* Ir3Rh (space group Pm-3m, No. 221): SCAN DOS within ~0.2 eV of E_F 0.936 states/eV per atom, Fermi velocity averaged over the Fermi surface 6.470 10⁵ m/s
* Sr2AuAl (space group R3m): rev-vdW-DF2 cell volume per atom 35 Å^3/atom
* CaAuLi (space group Imm2, No. 44), at 3 GPa: PET-OMat-S (machine-learned potential) lowest q = 0 optical phonon frequency ν_opt (minus sign if imaginary) 56.45 1/cm
* Cs2PoI6 (space group I4/m, No. 87), +4.5% biaxial strain in the (001) plane, other dimensions held: r²SCAN calculated electronic band gap 2.0 eV
* Na2SrPbBr6 (space group R3, No. 146): r²SCAN (remark: without LO-TO splitting) maximum zone-center phonon frequency (no LO-TO splitting) 155 1/cm
* FeCN2 (space group R-3m, No. 166), on the lattice of MnCN2: PBEsol DOS within ~0.4 eV of E_F 0.578 states/eV per atom, highest Γ-point phonon frequency of the simulation cell 1982 1/cm, largest local magnetic moment (spin contribution) 3.348 μ_B
* TaNb3Ni2 (space group Amm2, No. 38): r²SCAN+SOC cell volume per atom 15 Å^3/atom
* LaPtCuGa (space group R3m, No. 160): r²SCAN resistivity ρ at 300 K 33 μΩ-cm